Computed values

trigonal Ni<sub>2</sub>Au (P-3m1) was studied in SevenNet-l3i5 (machine-learned potential), where its average volume per atom equals 13.8 Å^3/atom.
Within PBEsol, CoIrNiPtCu6 (Pm) (1 + 1 superlattice) is found to have an average volume per atom of 11.9 Å^3/atom.
Within HSE06, Heusler TaCo<sub>2</sub>Al is found to have an average volume per atom of 13.1 Å^3/atom.
Within HSE06, tetragonal ordered Cs<sub>0.5</sub>Na<sub>0.5</sub>ZnAs (P4mm) is found to have an average volume per atom of 26.7 Å^3/atom.
orthorhombic SrMg<sub>2</sub>Au (Cmcm) was studied in r²SCAN, where its average volume per atom equals 26.2 Å^3/atom.
tetragonal YZnAsO (P4/nmm) was studied in r²SCAN, where its average volume per atom equals 17.2 Å^3/atom.
Li2RuIrNi2Ga2 (P-4m2) (2 + 2 superlattice) was studied in SevenNet-l3i5 (machine-learned potential), where its average volume per atom equals 12.5 Å^3/atom.
cubic Fe<sub>2</sub>GaGe (Fm-3m) was studied in PBEsol, where its average volume per atom equals 11.7 Å^3/atom.
monoclinic ZrSnS<sub>2</sub>Se<sub>2</sub> (Cc) was studied in PBEsol, where its average volume per atom equals 24.4 Å^3/atom.
Ta4InGa (C2/m) was studied in PBEsol, where its average volume per atom equals 17.7 Å^3/atom.
monoclinic ordered Sc<sub>2</sub>ZnSe<sub>0.5</sub>S<sub>0.5</sub> (C2/m) (SL with (m, n) = (2, 2)) was studied in r²SCAN, where its average volume per atom equals 19.2 Å^3/atom.
Within PBEsol, rhombohedral Sb<sub>3</sub>S<sub>2</sub> (R-3m) is found to have an average volume per atom of 24.9 Å^3/atom.
Within SevenNet-0 (machine-learned potential), HfPtCo2Ni2 (P-4m2) (4 + 4 superlattice) is found to have an average volume per atom of 12.9 Å^3/atom.
Within LDA, CrFeSi2 (Fm-3m) (remark: doubtful) is found to have an average volume per atom of 10.6 Å^3/atom.
Within r²SCAN, orthorhombic TaMoCoRh (Pmmm) is found to have an average volume per atom of 14.2 Å^3/atom.
tetragonal BaMg<sub>2</sub>AuCd (I4mm) was studied in r²SCAN, where its average volume per atom equals 27.2 Å^3/atom.
tetragonal ordered Al<sub>0.5</sub>Ga<sub>0.5</sub>Te (P4/mmm) (SL with (m, n) = (1, 1)) was studied in r²SCAN, where its average volume per atom equals 25.1 Å^3/atom.
Within PBEsol, Cs3CuAgI (Pmma) (2 + 2 superlattice) is found to have an average volume per atom of 41.6 Å^3/atom.
ZrNbMo2SiGe (Pm) (1 + 1 superlattice) was studied in HISS, where its average volume per atom equals 16.1 Å^3/atom.
trigonal ordered Ba<sub>0.5</sub>Sr<sub>0.5</sub>O (P-3m1) (SL with (m, n) = (2, 2)) was studied in HSE06, where its average volume per atom equals 18.6 Å^3/atom.
Within r²SCAN, Mg2Pd3Au3 (Pmm2) (1 + 1 superlattice) is found to have an average volume per atom of 16.3 Å^3/atom.
orthorhombic ordered CrHf<sub>0.5</sub>Zr<sub>0.5</sub>TaC<sub>3</sub> (Pmn2<sub>1</sub>) (SL with (m, n) = (2, 2)) was studied in PBEsol (remark: not the ground state), where its average volume per atom equals 10.8 Å^3/atom.
orthorhombic CaIrPtSiGe (Pmm2) (SL with (m, n) = (1, 1)) was studied in HSE06, where its average volume per atom equals 17.6 Å^3/atom.
cubic Ba<sub>2</sub>FeRuO<sub>6</sub> (Fm-3m) was studied in PBEsol, where its average volume per atom equals 12.6 Å^3/atom.